Simulation summary

compound	symmetry	case	theory	adsorption energy of whole H2O in r2SCAN [eV]
BaNi2V2O8 (0001)	#148	-	r2SCAN	-0.92
Ti7NbN8	Fm-3m	(100) surface	r2SCAN	-0.62
CoRuAu	P3m1	(0001) surface	r2SCAN	-0.23
Zr6Pb4C3 (0001)	#166	-	r2SCAN	-0.09